crystal & case & method & remark & energy change on adsorption of the intact molecule (negative if bound) [eV] \\
\hline
bare W(110) surface & tetrakis(ethylmethylamido)hafnium adsorbed on a full inhibitor layer of aniline (bound by aniline → C6H6N* + ½ H2; 2.7 per nm²), supercell area of 1.48 nm² & optB88-vdW//r2SCAN+rVV10 & not checked against measurements & -1.23 \\